{"compound": "SrMn7O12", "space_group": "Im-3", "system": "(100) surface, ending in 3 O (out of 4 O) over 4 Mn and, on the other side, ending in O (out of 4 O) over SrMn3O4, 4 O and 4 Mn", "method": "r2SCAN", "averaged surface energy E_surf [J/m²]": 1.53, "mean direction-averaged surface stress (tensile positive) [N/m]": 1.7}